{"compound": "Al4ZnTi5", "space_group": "P4/mmm, #123", "system": "neutral missing Ti atom (site 1 of 3), 40-atom cell, from the pure elements", "method": "r²SCAN", "formation enthalpy [eV]": 1.94}
{"compound": "Ga4ZnIr", "space_group": "I4/mcm, #140", "system": "neutral H interstitial defect, 24-atom cell, from the pure elements", "method": "GGA-PBEsol", "formation enthalpy [eV]": 0.18}
{"compound": "Sn3GeO8", "space_group": "Cm", "system": "neutral Sn vacancy (site 1 of 3), 36-atom cell, from the pure elements", "method": "PET-OMat-S+D3(BJ) (machine-learned potential)", "formation enthalpy [eV]": 11.29}
{"compound": "Ti5HfC3N3", "space_group": "P4mm, #99", "system": "neutral missing Hf atom, 48-atom cell, from the pure elements", "method": "GGA-PBEsol", "formation enthalpy [eV]": 6.36}
{"compound": "Mo4S5SeTe2", "space_group": "Pm, #6", "system": "neutral missing S atom (site 2 of 5), 24-atom cell, from the pure elements", "method": "HSE06+D3(BJ)", "remark": "doubtful: it includes the strain energy of another functional's geometry", "formation enthalpy [eV]": 3.88}
{"compound": "Sn3Ag2GeTe6", "space_group": "P-1, #2", "system": "neutral O interstitial defect, 36-atom cell, from the pure elements", "method": "SOGGA", "remark": "doubtful: it includes the strain energy of another functional's geometry", "formation enthalpy [eV]": -1.00}
{"compound": "Ga2FeZr6", "space_group": "P-62m, #189", "system": "neutral N interstitial defect, 27-atom cell, from the pure elements", "method": "r²SCAN", "formation enthalpy [eV]": -2.92}
{"compound": "RbVN2", "space_group": "Fd-3m", "system": "neutral N vacancy, 32-atom cell, from the pure elements", "method": "PET-OMat-S+D3(BJ) (machine-learned potential)", "formation enthalpy [eV]": 2.31}
{"compound": "Ga3AlN2Sb2", "space_group": "P1", "system": "neutral Sb-on-Ga antisite (site 6 of 6), 32-atom cell, from the pure elements", "method": "DFT-LDA", "remark": "doubtful: it includes the strain energy of another functional's geometry", "formation enthalpy [eV]": 1.75}
{"compound": "BiIr2O6", "space_group": "P-31m, #162", "system": "neutral interstitial Bi, 27-atom cell, from the pure elements", "method": "PET-OMat-S (machine-learned potential)", "remark": "not the ground state", "formation enthalpy [eV]": 2.16}
{"compound": "Zn7Se5Te2", "space_group": "R3m", "system": "neutral Zn vacancy (site 7 of 7), 42-atom cell, from the pure elements", "method": "PET-OMat-S (machine-learned potential)", "formation enthalpy [eV]": 2.79}
{"compound": "Al2ScN3", "space_group": "P3m1, #156", "system": "neutral missing Sc atom (site 2 of 2), 48-atom cell, from the pure elements", "method": "DFT-LDA", "remark": "doubtful: it includes the strain energy of another functional's geometry", "formation enthalpy [eV]": 10.40}
{"compound": "SnCa2Se4", "space_group": "Cmmm, #65", "system": "neutral Se-on-Sn antisite defect, 28-atom cell, from the pure elements", "method": "PET-MAD-S 1.6 (machine-learned potential)", "formation enthalpy [eV]": 2.21}
{"compound": "Al2Pd5", "space_group": "P-1, #2", "system": "neutral missing Pd atom (13-fold site), 28-atom cell, Al-rich", "method": "GGA-PBEsol", "formation enthalpy [eV]": 0.79}
{"compound": "Ta3W3C2N4", "space_group": "P3m1", "system": "neutral C vacancy (next to 6 W), 48-atom cell, from the pure elements", "method": "r²SCAN+SOC", "remark": "doubtful: it includes the strain energy of another functional's geometry", "formation enthalpy [eV]": 2.16}
{"compound": "PdTe2O5", "space_group": "C2/c, #15", "system": "neutral interstitial O, 32-atom cell, from the pure elements", "method": "rSCAN", "remark": "doubtful: it includes the strain energy of another functional's geometry", "formation enthalpy [eV]": 0.82}
{"compound": "Mn4YBaP4", "space_group": "P4/mmm, #123", "system": "neutral missing P atom (4-fold site), 40-atom cell, from the pure elements", "method": "MACE-MPA-0 (machine-learned potential)", "formation enthalpy [eV]": 3.29}
{"compound": "K4Ta3BiO12", "space_group": "Im-3m", "system": "neutral Ne interstitial, 40-atom cell, from the pure elements", "method": "r²SCAN+rVV10", "formation enthalpy [eV]": 3.05}
{"compound": "La2Pd3RuGe4", "space_group": "P-4m2", "system": "neutral Ge vacancy (site 1 of 3), 30-atom cell, from the pure elements", "method": "HSE", "remark": "doubtful: it includes the strain energy of another functional's geometry", "formation enthalpy [eV]": 1.30}
{"compound": "HgZn2S2Se", "space_group": "R3m", "system": "neutral S interstitial, 24-atom cell, from the pure elements", "method": "vdW-DF-C09", "remark": "doubtful: it includes the strain energy of another functional's geometry", "formation enthalpy [eV]": 2.27}
{"compound": "Ga3RhLa4", "space_group": "Pmm2, #25", "system": "neutral missing La atom (next to 5 Ga and 2 Rh), 32-atom cell, from the pure elements", "method": "SevenNet-0 (machine-learned potential)", "formation enthalpy [eV]": 1.91}
{"compound": "GaMg2Ge", "space_group": "P21/m, #11", "system": "neutral interstitial Ga, 32-atom cell, from the pure elements", "method": "PET-OMat-S (machine-learned potential)", "formation enthalpy [eV]": 0.94}
{"compound": "KMnCO3F", "space_group": "P-6c2", "system": "neutral K vacancy, 42-atom cell, from the pure elements", "method": "HSE", "remark": "not the ground state; doubtful: it includes the strain energy of another functional's geometry", "formation enthalpy [eV]": 4.25}
{"compound": "Sn5Ge3Si4", "space_group": "P1, #1", "system": "neutral missing Si atom (next to 2 Ge, 1 Si and 1 Sn), 24-atom cell, from the pure elements", "method": "HSE", "remark": "doubtful: it includes the strain energy of another functional's geometry", "formation enthalpy [eV]": 1.67}
{"compound": "Rh2Zn4GeSi", "space_group": "P-6m2", "system": "neutral Ge interstitial, 32-atom cell, from the pure elements", "method": "r²SCAN-L", "remark": "doubtful: it includes the strain energy of another functional's geometry", "formation enthalpy [eV]": 2.23}
{"compound": "In5CoHf", "space_group": "P4/mmm, #123", "system": "neutral missing Co atom, 28-atom cell, from the pure elements", "method": "SevenNet-0 (machine-learned potential)", "formation enthalpy [eV]": 0.18}
{"compound": "ZnCd4SeTe4", "space_group": "Cm, #8", "system": "neutral missing Cd atom (site 3 of 4), 30-atom cell, from the pure elements", "method": "r²SCAN", "formation enthalpy [eV]": 2.90}
{"compound": "LaCa2N2", "space_group": "R-3m, #166", "system": "neutral missing La atom, 35-atom cell, from the pure elements", "method": "PET-OMat-S (machine-learned potential)", "remark": "doubtful: it includes the strain energy of another functional's geometry", "formation enthalpy [eV]": 3.74}
{"compound": "HfGa2Cd3O8", "space_group": "Cm, #8", "system": "neutral missing O atom (site 2 of 8), 28-atom cell, from the pure elements", "method": "r²SCAN", "formation enthalpy [eV]": 5.30}
{"compound": "Al3Ni2CoRu2", "space_group": "R3m, #160", "system": "neutral missing Ru atom (8-fold site), 32-atom cell, from the pure elements", "method": "N12", "remark": "doubtful: it includes the strain energy of another functional's geometry", "formation enthalpy [eV]": 1.43}
{"compound": "Pt2IrRuLa8", "space_group": "P2/m, #10", "system": "neutral missing La atom (next to 1 Ir and 2 Pt), 24-atom cell, from the pure elements", "method": "optB88-vdW", "remark": "doubtful: it includes the strain energy of another functional's geometry", "formation enthalpy [eV]": 2.57}
{"compound": "GaIn3As4", "space_group": "Pm, #6", "system": "neutral missing In atom (site 1 of 3), 32-atom cell, from the pure elements", "method": "GGA-PBEsol", "formation enthalpy [eV]": 3.14}